DFT results

## Sn5O6 [P21/c], F_O (site 2 of 3), site fraction 1/24
rVV10 results
ΔE_sub: 0.28 eV

## LaCuO3 [R-3c], Al substituting for Cu, 1 in 8
HSE06 results
remark: doubtful: it includes the strain energy of another functional's geometry
ΔE_sub: -6.80 eV

## Ra2ScPtO6 [Fm-3m], S_O, site fraction 1/24
HSE06 results
remark: doubtful: the cell isn't fully relaxed
ΔE_sub: 2.68 eV

## In7P6Sb [Cm], Pb_In (site 5 of 7), site fraction 1/21
r²SCAN+rVV10 results
remark: doubtful: it includes the strain energy of another functional's geometry
ΔE_sub: 1.41 eV

## BaTiO3 [C2221], Se substituting for O (site 3 of 5), 1 in 18
optPBE-vdW results
remark: doubtful: it includes the strain energy of another functional's geometry
ΔE_sub: 4.65 eV

## Y5Rh2Ag [Fmmm], Mg_Ag, site fraction 1/4
LDA results
remark: doubtful: it includes the strain energy of another functional's geometry
ΔE_sub: 0.85 eV

## Ti2W [P-3m1], Nb substituting for Ti, 1 in 36
HSE06 results
remark: doubtful: the cells may differ in a second way, such as a distortion that only some of them made, so their differences needn't come from the stated change
ΔE_sub: -0.34 eV

## Ag3AsO4 (trisilver arsenate) [P-43n], W_As, site fraction 1/4
HSE06 results
ΔE_sub: -2.10 eV

## HfTe2 [P63mc], Ta substituting for Hf, 1 in 8
r²SCAN results
remark: doubtful: it includes the strain energy of another functional's geometry
ΔE_sub: 2.03 eV

## ordered Sn0.5Ge0.5Se, Bi_Se (next to 2 Ge and 1 Sn) in a sheet, site fraction 1/16
rVV10 results
remark: doubtful: it includes the strain energy of another functional's geometry
ΔE_sub: 1.58 eV

## L21 TiCo2Al, Mo_Co, site fraction 1/16
PBEsol results
ΔE_sub: 1.38 eV

## PdNi2Ge2 [P1], Au_Pd (12-fold site), site fraction 1/6
WC results
remark: doubtful: it includes the strain energy of another functional's geometry
ΔE_sub: 1.03 eV

## D022 tantalum trialuminide [I4/mmm], Au_Ta, site fraction 1/9
OFR2 results
remark: doubtful: it includes the strain energy of another functional's geometry
ΔE_sub: 1.64 eV

## Pd2TlSe3 [P-3m1], Pb_Tl, site fraction 1/6
PBEsol results
ΔE_sub: 0.10 eV

## VAgGa [P4/nmm], Cr_V, site fraction 1/8
optPBE-vdW results
ΔE_sub: 0.22 eV

## InGa5P3As3 [Pmm2], Sn_As (site 1 of 2), site fraction 1/6
r²SCAN+D3(BJ)-ATM results
ΔE_sub: 1.86 eV

## MgLa2Pd3As4 [P-4m2], Cd_Mg, site fraction 1/4
PBEsol results
ΔE_sub: 0.93 eV

## YScCS [P63mc], Si_C, site fraction 1/8
PBEsol results
ΔE_sub: 1.12 eV

## Sc3HfC2S2 [P3m1], Te_S (next to 3 Hf and 3 Sc), site fraction 1/8
PET-MAD-S 1.6 (machine-learned potential) results
ΔE_sub: 2.70 eV

## Sr5PtAg2 [P-1], Co_Pt, site fraction 1/4
PBEsol results
ΔE_sub: 3.20 eV

## TaMo4Se10 [P1], Sb substituting for Mo (site 3 of 4), 1 in 8
BEEF-vdW results
remark: doubtful: it includes the strain energy of another functional's geometry
ΔE_sub: 3.18 eV

## Cd4Hg3Te7 [C2], Zn_Cd (site 3 of 4), site fraction 1/8
HSE06 results
remark: doubtful: it includes the strain energy of another functional's geometry
ΔE_sub: 0.03 eV

## BaCa3Pd [I4mm], Au substituting for Pd, 1 in 5
r²SCAN results
ΔE_sub: -0.31 eV

## NbCrN [P4/nmm], B substituting for N, 1 in 8
PBEsol results
ΔE_sub: 2.27 eV